PBEsol predicts that perovskite-type SrTiO3 in which carbon replaces 1 of the titanium atoms in 8 formula units (stress-free, space group P1, pseudocubic axes a ≤ b ≤ c) (remark: not checked against measurements; omits the quantum motion that keeps real SrTiO3 non-polar; includes local shifts around the defects) has an average a-axis polar displacement of titanium atoms of 0.058 Å, an average polar shift of Ti in the b direction of 0.076 Å and a mean Ti polar displacement ⟨uc⟩ of 0.090 Å.